First-principles data

| crystal | system | functional | remark | electron barrier Φ_e at the interface with negative bound polarization charge [eV] | n-type Schottky barrier with polarisation pointing towards the interface [eV] | Φ_p (P pointing away from the interface) [eV] | p-type Schottky barrier with polarisation pointing towards the interface [eV] |
|---|---|---|---|---|---|---|---|
| Mo(110)/wz-Al0.67Sc0.33N(0001)/Mo(110) heterostructure under short-circuit conditions | 8 cation planes thick, ordered alloy with zigzag chains of the rarer cation, bcc Mo strained to fit the film, single domain, with Mg in place of all the outermost cations at its top interface, polarized toward the top interface | PBEsol with a finer k-mesh on r²SCAN+rVV10 geometries | the same calculation in HSE06 missed its lab check; an interface reacted | 0.59 | 0.78 | 2.11 | 1.92 |